Simulation summary

According to HSE06 hybrid DFT, interstitial iridium (Irᵢ) in alpha-Al₂O₃ (spin state with total moment 1 μB for defect charge +2 and 0 μB for defect charge +1) has a mass-weighted displacement ΔQ between the charge states (+2/+1) of 4.44 amu^½ Å and a largest displacement of an atom between the charge states (+2/+1) of 0.27 Å.